DFT results

[scalar-relativistic PBE0] V–V pair (neutral atoms, isolated), classical trajectories on the repulsive branch of the lowest potential curve found, at the stated c.m. energy (remark: not checked against measurements): elastic momentum-transfer cross section Qm at 100 eV = 2.81 Å², elastic momentum-transfer cross section Qm at 300 eV = 1.77 Å², elastic momentum-transfer cross section Qm at 1000 eV = 0.978 Å², elastic momentum-transfer cross section Qm at 3000 eV = 0.478 Å²
[r²SCAN+rVV10 + transition-state theory with a kT/h prefactor] Ga dangling bond with two As and one O back-bond near the Al2O3/Ga-terminated GaAs(001) interface, 0.8 Å into the GaAs from interface 1, the upper cation-terminated (001) face of GaAs against Al2O3, total charge 0, reaction: Ga• + H2 → Ga-H + H (remark: one path at one site in one model; the released atom ends up bonded, not free; the H2 is bound to the site; not checked against measurements): decadic logarithm of the forward rate constant in 1/s, corrected for zero-point energy, at 125 °C = 6.2, decadic logarithm of the forward rate constant in 1/s, corrected for zero-point energy, at 400 °C = 9.2, log10 of the ZPE-corrected reverse rate constant in s⁻¹ at 125 °C = 4.0, log10 of the ZPE-corrected reverse rate constant in s⁻¹ at 400 °C = 7.9
[DFT (PBEsol)] polar orthorhombic (Pca21) HfO2 with Mo on 12.5% of the cation sites and compensating vacancies on 6.25% of the cation sites, stress-free, one quasi-random Hf26Mo4O64 cell (remark: not checked against measurements): orientationally averaged ε∞ = 5.43
[RPBE//rev-vdW-DF2] SiBr3I* → SiBr3* + I* on the Si-terminated (10-11) surface of hexagonal MoSi2 (remark: not checked against measurements; the surface itself rearranges): surface reaction energy ΔE, each adsorbate in its own cell = -0.50 eV
[HSE06 on r²SCAN+rVV10 geometries] Sm-substituted Pbca HfO2 (antipolar orthorhombic), Sm/(all cations) = 6.25%, compensating O vacancy site fraction = 1.56%, cell and ions relaxed to zero stress, single Hf30Sm2O63 SQS cell (remark: not checked against measurements): energy difference from the polar Pca2_1 phase, E − E(Pca2_1) = -10.0 meV per formula unit
[HSE06 on r²SCAN+rVV10 geometries] Be-doped polar orthorhombic HfO2 (Pca2₁) with Be on 3.12% of cation sites and charge-compensating vacancies on 1.56% of O sites, (111)-oriented film at +2% biaxial strain, single Hf31BeO63 special quasirandom structure (remark: not checked against measurements): computed band gap (counting any defect levels) = 5.69 eV
[RPBE//rev-vdW-DF2] Nb2C (space group Pnma) (remark: not checked against measurements): E_form = -0.51 eV per atom [experiment: Nb2C (α, orthorhombic): formation enthalpy = -186.3 kJ/mol]
[DFT (r2SCAN)] a-InGaZnO4 (cooling rate 270 K/ps), O atom (bonded to 1 Ga and 2 Zn at 1.86 to 1.99 Å), quenched sample no. 3, free of defects (remark: such values missed their lab check; a learned potential made the glass): C_Q (e²qQ/h) of ¹⁷O = 4.81 MHz, quadrupolar asymmetry = 0.61
[hybrid DFT (HSE06)] nitrogen on the oxygen site with added hydrogen near the interface of a-Al2O3 on a-InGaZnO4, a-InGaZnO4 side of interface 1, d = 2.5 Å (remark: one site in one model; includes a wider rearrangement of the stack; not checked against measurements): binding energy (positive if bound) relative to interstitial H 4.7 Å into the amorphous InGaZnO4, Fermi level at the CBM of amorphous InGaZnO4 = 0.52 eV
[HSE06-D3(BJ)//r²SCAN+rVV10] Si-CH3-terminated amorphous SiO2 (4.1 groups per nm²), full inhibitor layer of aniline (bound by aniline → C6H6N* + H*, opening a bond of the surface), 1.45 nm² supercell, coverage of 2.8 molecules/nm² (remark: r2SCAN+rVV10 missed its lab check on layers' densities and losses; one patch of a glass that a learned potential made; sensitive to the site; the slab may have a lower form; this layer may not form): average energy change of the reaction per molecule = -0.73 eV, reaction energy of re-inserting the least stable molecule into the layer = -0.11 eV
[rev-vdW-DF2//r²SCAN+rVV10] MgF2(110) surface, reaction Mg* + 2 F* + 2 Al(CH3)3(g) → Mg vacancy + Mg(CH3)2(g) + 2 AlF(CH3)2(g) at a top Mg atom (originally bonded to 5 F), cell area 1.58 nm² (remark: r2SCAN+rVV10 missed its lab check on which materials etch): total reaction energy per atom removed = 5.34 eV
[r²SCAN-D4//ωB97X-D3(BJ)] the gas-phase dissociative electron attachment e⁻ + MoOClBr → MoClBr + O⁻ (remark: not checked against measurements): thermodynamic threshold energy at 0 K = 5.27 eV
[RPBE] (11-21) symmetric tilt boundary about the [1-100] axis in hexagonal close-packed Ti (remark: not checked against measurements; a lower structure may exist; may depend on the cell's size): separation work = 3.45 J m-2
[rev-vdW-DF2] adsorbate-free Cu(100) surface, ordered monolayer of the sulfonic acid C18H38O3S (R-SO3H → RSO3* + ½ H2, R = octadecyl), surface density 4.51 molecules per nm², 2 in each cell (remark: this kind of calculation missed its lab check): monolayer thickness (top atom of the uncoated surface to top atom of the molecules, excluding H) = 21.8 Å
[rev-vdW-DF2] In replacing one Ni atom in the topmost atomic layer of the Ni-terminated (100) surface of δ-Ni2Si, b < a < c setting, In relaxes off-site (remark: this method missed its lab check on pure metals): energy of the impurity at this site relative to the same kind of site 4.4 Å deep (negative means more stable here) = -2.88 eV
[r²SCAN + T-matrix and Boltzmann transport] zinc-blende GaAs (space group F-43m), N on As's site, neutral, 1e20 defects/cm³ (remark: this method missed its lab check): phonon thermal conductivity at 300 K with the defect's mass mismatch but unchanged force constants = 36.3 W/m·K, lattice thermal conductivity at 300 K with defect scattering from force-constant changes only = 33.2 W/m·K